Computed values

When BiAsO4 (bismuth arsenate) [P4/nbm] is calculated with r2SCAN meta-GGA, the calculated band gap is 2.16 eV. When sodium niobium oxide (NaNbO2) [P6_3/mmc] is calculated with HSE06 hybrid DFT, the calculated band gap is 2.25 eV.